Simulation summary

orthorhombic TaMgO₃ (#61) / r2SCAN / formation energy: -2.95 eV atom⁻¹